DFT results

[r2SCAN+U] LiNi(CO₃)(SO₄) in P2₁: effective electron mass in the a direction = 23 mₑ
[DFT (r2SCAN)] CaAg₄In₂ in R3̄m: volume-specific absorption cross-section σ_abs/V of a small sphere in H₂O (400–700 nm) = 29 μm²/μm³, volume-specific absorption cross-section σ_abs/V of a small sphere in H₂O (700–1350 nm) = 2.7 μm²/μm³
[r2SCAN+U shifted to the HSE06 gap] K₄U₃MoO₁₂ in I4/mmm: ordinary refractive index at 589 nm = 2.63, refractive index along the c axis at 589 nm = 2.36
[DFT (r2SCAN)] PdPtAuB in R3m: ε2^inter(3 eV) = 12, ε2^inter(5 eV) = 7.8
[DFT (r2SCAN)] Ti₅AuGa₂ in I4/mcm: Drude plasma frequency = 1.68 eV, root mean square (RMS) electron velocity on the Fermi surface = 1.68 ×10⁵ m/s, resistivity–mean free path product (ρλ) = 31.3 ×10⁻¹⁶ Ω m², lowest free-carrier plasma energy = 1.48 eV, largest principal plasma frequency = 1.76 eV, product of bulk resistivity and mean free path (ρ0λ) along the optimal axis = 28.5 ×10⁻¹⁶ Ω m²
[DFT (r2SCAN)] MgIrSn₄ in I4/mcm: mean Bader atomic volume of magnesium = 6.5 Å³, mean Bader atomic volume of iridium = 24.9 Å³, mean Bader atomic volume of tin = 25.7 Å³
[r2SCAN+rVV10] Hg₂Cr₂O₈·H₂O in C2/c: H 1s orbital occupancy per atom = 0.3, mean energy of the filled hydrogen 1s states measured from the valence band edge = -6.74 eV
[DFT (r2SCAN)] TiPdCu₂Zn in P2₁/m: volume = 13 Å³/atom